Simulation summary

compound & symmetry & system & method & result \\
\hline
AlCr$_{2}$SnTi$_{4}$ & No. 115 & double counting: fixed, bands: pbesol, kelvin: 600 & PBEsol+DMFT at 600 K with a fixed double counting, paramagnetic & DMFT bandgap E$_{g}$ in the PM phase 0.0 eV; mass enhancement m*/m from DFT+DMFT 2.45; Sommerfeld parameter γ per f.u. in dynamical mean-field theory (DMFT) 69.5 mJ/(mol K²); DMFT persistent local moment 1.72 Bohr magnetons; DMFT instantaneous local magnetic moment 2.75 Bohr magnetons \\
Ti2WMo2Mn6In & Immm & double counting: fixed, bands: pbesol, kelvin: 600 & PBEsol+DMFT at 600 K with a fixed double counting, paramagnetic & DMFT bandgap E$_{g}$ in the PM phase 0.0 eV; mass enhancement m*/m from DFT+DMFT 1.80; Sommerfeld parameter γ per f.u. in dynamical mean-field theory (DMFT) 53.4 mJ/(mol K²); largest long-lived local moment along one axis in paramagnetic DMFT 0.74 Bohr magnetons; largest DMFT instantaneous on-site magnetic moment (z component) 2.17 Bohr magnetons \\